First-principles data

PBEsol + Boltzmann transport gives NiAs-type NiSb (remark: the same calculation in r2SCAN missed its lab check) a phonon-limited resistivity at 373 K (along a) of 10.2 μΩ cm, a phonon-limited resistivity at 373 K (along c) of 13.3 μΩ cm and a phonon-limited resistivity at 373 K (averaged over directions) of 11.0 μΩ cm. r2SCAN+SOC + Boltzmann transport predicts that Ca2MgPd2 (Immm) (remark: the same calculation in r2SCAN missed its lab check) has a phonon-limited resistivity at 373 K (along a) of 7.85 μΩ cm, a phonon-limited resistivity at 373 K (along b) of 9.36 μΩ cm, a phonon-limited resistivity at 373 K (along c) of 11.4 μΩ cm and a phonon-limited resistivity at 373 K (averaged over directions) of 9.32 μΩ cm.